With PBEsol, we obtain for monoclinic Ag2GeO3 (silver metagermanate) (space group Cc) a formation energy of -0.8 eV per atom.

Calculations on orthorhombic BaAg2Sb4 (space group Fddd) with LDA (remark: doubtful: it includes the strain energy of another functional's geometry) yield a formation energy of -0.1 eV per atom.

With PBEsol, we obtain for cubic Ca4Co (space group Pm-3m) a formation energy of 0.2 eV per atom.

Calculations on tetragonal Sn2NbTe2 (space group I4/mmm) with vdW-DF2 yield a formation energy of 0.2 eV per atom.

With PBEsol, we obtain for tetragonal ZrNbSb (space group I4/mmm) a formation energy of -0.6 eV per atom.

With SCAN, we obtain for rhombohedral HfW2N3 (space group R32) (remark: doubtful: it includes the strain energy of another functional's geometry) a formation energy of -0.8 eV per atom.

Calculations on trigonal Li2Ta2SeS3 (space group P3m1) with RPA@r2SCAN yield a formation energy of -1.4 eV per atom.

Calculations on TiWGe2Si2 (space group C2) with r2SCAN yield a formation energy of -0.2 eV per atom.

With PBEsol, we obtain for rhombohedral LiRhO2 (space group R3m) a formation energy of -1.2 eV per atom.

Calculations on orthorhombic MnPbSeTe (space group Pmn2_1) with r2SCAN+rVV10 (remark: not the ground state) yield a formation energy of -0.6 eV per atom.

With PBEsol, we obtain for monoclinic Ba3Ca3SeS5 (space group Cm) a formation energy of -2.1 eV per atom.

With LDA, we obtain for AlHCl (space group I4/mmm) a formation energy of -0.4 eV per atom.

Calculations on tetragonal MnFe2Pt3 (space group P4/mmm) with vdW-DF-C09 (remark: not the ground state; doubtful: it includes the strain energy of another functional's geometry) yield a formation energy of -0.1 eV per atom.

Calculations on orthorhombic SrCaAu2 (space group Amm2) with PBEsol yield a formation energy of -0.7 eV per atom.

Calculations on orthorhombic Cr2SnGe3 (space group Amm2) with PET-OMat-S (machine-learned potential) yield a formation energy of 0.2 eV per atom.

Calculations on monoclinic Ca2SiSe2S2 (space group Cc) with PET-OMat-S (machine-learned potential) yield a formation energy of -1.4 eV per atom.

With AM05, we obtain for rhombohedral Pt2NiCuAl2 (space group R3m) a formation energy of -0.3 eV per atom.

Calculations on hexagonal Hf2ZrTiN4 (space group P-6m2) with PBEsol yield a formation energy of -1.8 eV per atom.

With HSE06, we obtain for trigonal GaAl2N2P (space group P3m1) (remark: doubtful: it includes the strain energy of another functional's geometry) a formation energy of -0.6 eV per atom.

Calculations on trigonal NbSi4C5 (space group P3m1) with HSE06 yield a formation energy of -0.1 eV per atom.

Calculations on orthorhombic LaAlTa2O8 (space group Cmmm) with WC yield a formation energy of -3.1 eV per atom.

Calculations on tetragonal K2InH5 (space group P4/mmm) with HSE06 (remark: doubtful: it includes the strain energy of another functional's geometry) yield a formation energy of -0.1 eV per atom.

Calculations on CuPt-ordered GaAlAs2 with RPA@r2SCAN yield a formation energy of -0.5 eV per atom.

With vdW-DF-cx, we obtain for Mg2ScPd3 (space group P4/mmm) a formation energy of -0.8 eV per atom.